PBEsol predicts that orthorhombic ordered MnGaAl<sub>0.5</sub>In<sub>0.5</sub> (space group Amm2, No. 38) has a density of states within about 0.4 eV of the Fermi level of 0.584 states/eV per atom, a spin polarisation near the Fermi level of -8.60 % and a largest spin moment on one atom of 1.604 μB.